First-principles data

r²SCAN-L gives Al₃AsB₂P₄ [Cm] (remark: doubtful: it includes the strain energy of another functional's geometry) a formation energy of -0.39 eV/atom.
PBEsol predicts that BrCl₃Cs₂F₂Ge [Fmm2] has a formation energy of -1.89 eV/atom.
MACE-MPA-0 (machine-learned potential) predicts that Hf2In5 [P4/mbm] has a formation energy of -0.15 eV/atom.
optB86b-vdW predicts that Ge₂Mn [I4/mcm] (remark: doubtful: it includes the strain energy of another functional's geometry) has a formation energy of -0.09 eV/atom.
r²SCAN+rVV10 gives CsAgTeS3 [P21/c] a formation energy of -0.59 eV/atom.
BEEF-vdW predicts that Co₆Fe₆NiPd [Amm2] (remark: doubtful: it includes the strain energy of another functional's geometry) has a formation energy of 0.03 eV/atom.
SevenNet-0 (machine-learned potential) predicts that IrPdPtAgO6 [R3] has a formation energy of -0.38 eV/atom.
rev-vdW-DF2 gives ordered GeTe₀.₅S₀.₅Se [P2₁] a formation energy of -0.18 eV/atom.
MS0 predicts that Ta2WMo5N8 [P3m1] (remark: doubtful: it includes the strain energy of another functional's geometry) has a formation energy of -0.42 eV/atom.
vdW-DF-cx gives Ir₆La₂Zn [P3̄m1] (remark: doubtful: it includes the strain energy of another functional's geometry) a formation energy of -0.28 eV/atom.
HSE06 gives Pb5S3Se2 [C2/m] a formation energy of -0.58 eV/atom.
GAM predicts that KPZn [P6₃/mmc] (remark: doubtful: it includes the strain energy of another functional's geometry) has a formation energy of -0.25 eV/atom.
mBEEF predicts that Ca4ZrPd5 [P4/mmm] (remark: doubtful: it includes the strain energy of another functional's geometry) has a formation energy of -0.72 eV/atom.
PBEsol gives MoNb₃Ru [Cmcm] a formation energy of -0.21 eV/atom.
HSE06 predicts that ordered Mg₀.₂₅Hg₀.₂₅Zn₀.₅Te₀.₇₅Se₀.₂₅ [Cm] has a formation energy of -0.67 eV/atom.
PET-OMat-S (machine-learned potential) gives Nb5WPtAl [Pmm2] a formation energy of -0.27 eV/atom.
PBEsol gives Bi₃P₆Sb₅Se₂ [Cm] a formation energy of 0.02 eV/atom.
mBEEF gives Ag5Au3Al6 [Amm2] (remark: doubtful: it includes the strain energy of another functional's geometry) a formation energy of -0.29 eV/atom.
PBEsol predicts that Co₃Cu [R3̄m] has a formation energy of 0.07 eV/atom.
r²SCAN+SOC gives Ta5Ga2C3 [R-3m] a formation energy of -0.65 eV/atom.
PBEsol predicts that ordered SrNiSn₁.₇₅Si₀.₂₅ [Cm] has a formation energy of -0.53 eV/atom.
PET-OMat-S (machine-learned potential) gives AgZn2AlS4 [I-42m] a formation energy of -0.79 eV/atom.
OFR2 predicts that PuTe₂ [P4/nmm] (remark: doubtful: it includes the strain energy of another functional's geometry) has a formation energy of -1.11 eV/atom.
r²SCAN gives ordered Hf₀.₂₅Zr₀.₂₅Ti₀.₅S₂ [C2/m] (remark: doubtful: it includes the strain energy of another functional's geometry) a formation energy of -1.64 eV/atom.